First-principles data

r2SCAN predicts that Pb16Zr12Ti3OsO48 (space group P1) (remark: with spin-orbit coupling) has an energy relative to the most stable decomposition products of 53 meV atom⁻¹. LDA gives BeO16Zn15 (space group #8) a modulus of rigidity (G) of 46 GPa and a Young's modulus (Y) of 127 GPa.